{"formula": "dissociation of adsorbed CH2NC(CH3)NC into adsorbed CHNC(CH3)NC and H on Ru(0001)", "xc": "rev-vdW-DF2", "remark": "this method missed its lab check", "activation barrier from the adsorbed reactant [eV]": 0.27}
{"formula": "decomposition of adsorbed Mo(C2H5)F3 to adsorbed MoF3 and adsorbed C2H5 on the Mo(110) surface", "xc": "optB88-vdW//rev-vdW-DF2", "remark": "the same calculation in rev-vdW-DF2 missed its lab check", "activation barrier from the adsorbed reactant [eV]": 0.48}